Simulation summary

Compound & Space group & Case & Theory & Cell length c [Å] & Mass density [g/cm³] & Nearest-neighbor distance averaged over all atoms [Å] & Shortest Ga–neighbor distance in the first coordination shell [Å] & Distance from Ga to its farthest first-shell neighbor [Å] & Strain component in the direction normal to (0001) [%] \\
\hline
InGa4Sb5 & R3m & +1% biaxial strain in the (0001) plane & DFT-PBEsol & 53.39 & 5.516 & 2.666 & 2.645 & 2.688 & -0.606 \\